Compound	Method	D-band centre of top-layer Cu relative to the Fermi level [eV]
Cu(100) under 1.5% of biaxial compression	r2SCAN+rVV10	-2.54